DFT results

GaInAuCa(110) surface (Cmc21, No. 36), 4.2 Å thin film by LDA (remark: doubtful: it includes the strain energy of another functional's geometry) -> surface energy σ 1.2 J m-2
L-Mg2NF(110) surface, 7.4 Å thin film by r²SCAN -> surface energy σ 2.4 J m-2
InZnCsP2(010) surface (C2/m, No. 12), 4.2 Å thin film by PBEsol -> surface energy σ 0.4 J m-2
InMgBr3(010) surface (Pnma, No. 62), 5.9 Å thin film by r²SCAN -> surface energy σ 0.2 J m-2
Zr4ScN5(110) surface (I4/m, No. 87), 15.2 Å thin film by HSE06 (remark: doubtful: it includes the strain energy of another functional's geometry) -> surface energy σ 2.3 J m-2
CsAsH(010) surface (C2/m, No. 12), 11.3 Å thin film by HSE06 -> surface energy σ 0.3 J m-2
BaAuGa2 (Cmcm), (001) surface, 10.8 Å film by PET-MAD-S 1.6 (machine-learned potential) -> surface energy σ 0.7 J m-2
Ga2La5(110) surface (Ibam, No. 72), 14.0 Å thin film by HSE06 (remark: doubtful: it includes the strain energy of another functional's geometry) -> surface energy σ 0.8 J m-2
SnZrO4(100) surface (I-4m2, No. 119), 5.9 Å thin film by HSE06 -> surface energy σ 1.0 J m-2
Ir2MgO6(001) surface (P42/mnm, No. 136), 4.6 Å thin film by MACE-MPA-0 (machine-learned potential) -> surface energy σ 1.8 J m-2
Zr2MgN3(001) surface (Pnma, No. 62), 14.3 Å thin film by PBEsol -> surface energy σ 2.6 J m-2
zinc oxide(100) surface (Pnma, No. 62), 14.2 Å thin film by PBEsol -> surface energy σ 0.8 J m-2
Ti3Ga (Pm-3m), (111) surface, 13.7 Å film by LDA (remark: doubtful: it includes the strain energy of another functional's geometry) -> surface energy σ 2.2 J m-2
AuSbS2(100) surface (P-1, No. 2), 10.7 Å thin film by r²SCAN -> surface energy σ 0.2 J m-2
K2MgH4 (I4/mmm), (001) surface, 13.4 Å film by SevenNet-0 (machine-learned potential) -> surface energy σ 0.1 J m-2
Hf5N4(001) surface (I4/m, No. 87), 9.1 Å thin film by HSE06 (remark: doubtful: it includes the strain energy of another functional's geometry) -> surface energy σ 1.6 J m-2